HSE06 on r2SCAN geometries gives an O atom (bonded to 2 Ga and 2 Zn; to 2 Ga and 1 Zn without the defect; 3.35 Å from the defect) at interstitial H (charge -1; as a hydroxyl; nearest metals Ga at 2.4 Å, Ga at 2.4 Å, Zn at 2.6 Å, Zn at 3.1 Å and Zn at 3.1 Å) in a-InGaZnO4 (remark: such values missed their lab check; a learned potential made the glass; metals trap two of the electrons, and in HSE06 such forms are almost never as stable as charge +1; includes a lasting rearrangement of the glass) a ¹⁷O NMR quadrupolar coupling parameter C_Q of -3.47 MHz.